Simulation summary

We ran r2SCAN + T-matrix and Boltzmann transport on W on Zn's site in ZnInGaO4 (R3m) (ordered model, charge +4, no free-carrier scattering, 1e20 defects/cm³, 300 K, relaxation-time approximation) (remark: this method missed its lab check on dopants that give free carriers; the defect's scattering is probably a little low; the real, disordered material conducts heat much less well) and found that its phonon mean free path (below which 50% of the heat is carried) is 350 nm.